- TiN (Fm$\bar{3}$m, No. 225), Cr dopant at an Ti lattice site, cation-plane coherent TB on (111),: DFT-r2SCAN magnetic moment of Cr (on the site nearest the fault plane) 2.56 μB
- TiSi$_2$ (Cmcm, No. 63), vacancy-mediated Cr diffusion, on Ti's site, paired with a vacancy of Ti, axes a < c < b: optB86b-vdW on r²SCAN geometries magnetic moment of Cr (in the lowest state) 0.65 μB